First-principles data

- amorphous SiO2 with 4.1 OH per nm², reaction O-H* + HfCp2Me2 → O-Hf(C5H5)2Me* + CH4 (HfCp2Me2 = bis(cyclopentadienyl)dimethylhafnium), 1.45 nm² cell, gas at 10 Pa: transition-state theory on r²SCAN+rVV10 (remark: this method missed its lab check on sticking probabilities; a lower path may exist; one patch of a glass that a learned potential made; the slab has a lower form) Arrhenius activation energy for reaction from the adsorbed state (250 °C) 0.38 eV, log₁₀ of the Arrhenius prefactor for the surface reaction starting from the adsorbed state, in s⁻¹, at 250 °C 12.4, log10 k$_{fwd}$ (k$_{fwd}$ in s⁻¹, adsorbed reactant) at 250 °C 8.8, base-10 logarithm of the reverse rate coefficient in s⁻¹ at 250 °C -7.5, decadic logarithm of the reaction probability per incident molecule at 250 °C 0.0